| Formula | Space group | System | Theory | Remark | Ionisation energy [eV] | experiment |
|---|---|---|---|---|---|---|
| InGa₃Se₂S₂ | Pm | 2D form, 2L | HSE06@PBE | - | 6.11 | - |
| InAlSb₂ | R3m | (112̄0)-oriented surface, 4.5 Å slab | PBE | - | 4.98 | - |
| CdZnS₂ | P3m1 | (112̄0)-oriented surface, 3.9 Å slab | PBE | - | 6.31 | - |
| monoclinic ZrO2 | P21/c | (001) surface, 5.2 Å film | HSE06@PBE | - | 8.32 | - |
| CaCuP | P6₃/mmc | (112̄0)-oriented surface, 6.1 Å slab | PBE | - | 4.13 | - |
| ScGaO3 | C2/m | (100) surface, 6.3 Å film | LDA | - | 7.02 | - |
| R8 germanium | - | (112̄0)-oriented surface, hydrogen-terminated film, 7.5 Å thick | LDA | - | 4.80 | - |
| β-sodium disulfide | - | (112̄0)-oriented surface, 4.5 Å slab | PBEsol | - | 3.73 | - |
| Pt₂SSe₃ | P2/m | 2D form, 1-layer | r2SCAN+rVV10 | - | 5.02 | - |
| ZnAl2P2I2 | Fmm2 | sheet, 1 layer | HSE06 | doubtful: the k-points may have missed a band edge, or a crossing of bands | 5.51 | - |
| HgCdSeTe | R3m | (112̄0)-oriented surface, 6.8 Å slab | SCAN | - | 5.45 | - |
| wurtzite zinc telluride | P6₃mc | (112̄0)-oriented surface, 8.7 Å slab | HSE06@PBE | - | 5.88 | ZnTe (phase not stated): ionisation energy 5.76 eV (photothreshold) |
| Pb3Sn2SeTe4 | I4mm | (100) surface, 8.9 Å film | HSE06 | - | 4.74 | - |
| indium(III) antimonide-I | - | (110)-oriented surface, 7.0 Å slab | r2SCAN | - | 4.81 | ionisation energy 4.77 eV (single crystal, (110) face, 300 K, p-type, 5e14 cm-3, photoelectric emission) |
| TiPtSi | F4̄3m | (110)-oriented surface, 10.4 Å slab | PBE | - | 4.21 | - |
| rocksalt table salt | Fm3̄m | (110)-oriented surface, 4.0 Å slab | MS2 | - | 6.80 | NaCl (Fm-3m): ionisation energy 8.54 eV (photoelectric threshold) |
| orthorhombic silicon phosphide | Cmc2₁ | 2D form, 1-layer | PBEsol+D3 | - | 6.00 | - |
| tungsten trisulphide | P4/ncc | 2D form, 1-layer | PBE+D3(BJ) | - | 5.82 | - |
| gallium(II) telluride | - | 2D form | PBEsol | - | 5.36 | - |
| MgSn₅O₆ | - | 2D form | HSE06 | doubtful | 5.99 | - |
| beta-YDS | - | (110)-oriented surface, 16.3 Å slab | LDA | - | 6.65 | - |
| zincblende gallium(III) nitride | F4̄3m | (110)-oriented surface, 11.3 Å slab | HSE06@PBE | - | 6.65 | GaN (P63mc): ionisation energy 7.5 eV (p-type; sum of electron affinity and band gap) |
| MgZn₄SSe₄ | R3m | (112̄0)-oriented surface, 4.0 Å slab | PBEsol | - | 5.91 | - |
| Sb₂SeTe₂ | R3m | 2D form, 1-layer | LDA | doubtful | 5.14 | - |